Task: estimate the at 1550 nm, r2SCAN carried to HSE06's gap by Miller's rule result for ordered Tl4BSe3Br0.5Cl0.5 in R3m (wavelength: 1550).
Answer: largest effective NLO coefficient among phase-matching directions at 1550 nm 0.00 pm/V, squared phase-matched non-linear coefficient over refractive index cubed at 1550 nm 0.00 pm²/V², d_powder(1550 nm) 21.07 pm/V and largest nonlinear optical coefficient d at 1550 nm with all waves polarised in the same direction 26.78 pm/V

Q: What does at 1550 nm, r2SCAN carried to HSE06's gap by Miller's rule give for BaS3 in P-42_1m (wavelength: 1550)?
A: The largest effective NLO coefficient among phase-matching directions at 1550 nm is 1.87 pm/V, the squared phase-matched non-linear coefficient over refractive index cubed at 1550 nm is 0.31 pm²/V², the d_powder(1550 nm) is 1.71 pm/V and the maximum SHG coefficient d for all-parallel polarizations at 1550 nm is 2.33 pm/V.

Task: estimate the at 1550 nm, r2SCAN carried to HSE06's gap by Miller's rule result for KB3N3F in P-6 (wavelength: 1550).
Answer: largest effective NLO coefficient among phase-matching directions at 1550 nm 5.76 pm/V, squared phase-matched non-linear coefficient over refractive index cubed at 1550 nm 6.554 pm²/V², d_powder(1550 nm) 4.22 pm/V and maximum SHG coefficient d for all-parallel polarizations at 1550 nm 6.11 pm/V

Task: estimate the at 1550 nm, r2SCAN carried to HSE06's gap by Miller's rule result for Sr2Pb2BrCl7 in Pm (wavelength: 1550).
Answer: largest effective NLO coefficient among phase-matching directions at 1550 nm 3.22 pm/V, squared phase-matched non-linear coefficient over refractive index cubed at 1550 nm 1.37 pm²/V², d_powder(1550 nm) 2.54 pm/V and maximum SHG coefficient d for all-parallel polarizations at 1550 nm 3.74 pm/V

Q: What does at 1550 nm, r2SCAN carried to HSE06's gap by Miller's rule give for Ga4GeS4 in I-4 (wavelength: 1550)?
A: The largest effective NLO coefficient among phase-matching directions at 1550 nm is 0.00 pm/V, the squared phase-matched non-linear coefficient over refractive index cubed at 1550 nm is 0.00 pm²/V², the d_powder(1550 nm) is 23.68 pm/V and the largest nonlinear optical coefficient d at 1550 nm with all waves polarised in the same direction is 32.35 pm/V.